Simulation summary

Calculations on oxygen-deficient Pb-doped rutile TiO2 (1 Ti-site Pb and 1 O vacancy in 8 f.u.) (most stable configuration found, fully relaxed cell, monoclinic Cm, parent rutile axes with a ≤ b, monodomain, constant strain, T = 0 K) with r2SCAN+rVV10 with PBEsol's Born charges and ε∞ (remark: this method missed its lab check; the rutile cell is partly reconstructed; the cell is polar, so this may be a frozen ferroelectric's response; undoped rutile TiO2 comes out much too soft) yield a lowest principal static k-value of 47.8, a middle principal value of the diagonalised static permittivity tensor of 53.3 and a static relative permittivity ε_r (maximum principal value) of 60.1. Calculations on Nd-doped, O-deficient anatase TiO2 (2 Nd_Ti + 1 V_O in 12 f.u.) (lowest-energy arrangement identified, zero stress, space group P1, ideal anatase setting with a ≤ b, monodomain, clamped (constant-strain) response at 0 K) with DFT-LDA (remark: the same calculation in r2SCAN+rVV10 missed its lab check; the anatase cell is partly reconstructed) yield a lowest principal static k-value of 19.9, a middle principal value of the diagonalised static permittivity tensor of 24.7 and a static relative permittivity ε_r (maximum principal value) of 27.9. With r2SCAN+rVV10 with PBEsol's Born charges and ε∞, we obtain for a rutile TiO2 supercell (16 formula units) containing 1 interstitial H plus 1 Ga substituting for Ti (lowest-energy configuration found, relaxed to zero stress, space group P1, ideal rutile axes with a ≤ b, single domain at 0 K and constant strain) (remark: this method missed its lab check; the rutile cell can't hold a distortion that may lower it; functionals disagree over twofold along one direction; the cell is polar, so this may be a frozen ferroelectric's response; undoped rutile TiO2 comes out much too soft) a lowest principal static k-value of 132, a middle principal value of the diagonalised static permittivity tensor of 160 and a static relative permittivity ε_r (maximum principal value) of 284. Calculations on perovskite-type SrTiO3 in which zirconium replaces 1 of the titanium atoms in 4 formula units (film: (001), lattice clamped to: SrMoO3, space group: P1, axes: pseudocubic a ≤ b, single domain, 0 K, fixed strain) with DFT-LDA (remark: the same calculation in r2SCAN+rVV10 missed its lab check; for one orientation of the dopants; the cell is polar, so this may be a frozen ferroelectric's response; omits the quantum motion that keeps real SrTiO3 non-polar) yield a lowest principal static k-value of 57.5, a middle principal value of the diagonalised static permittivity tensor of 81.5 and a static relative permittivity ε_r (maximum principal value) of 100.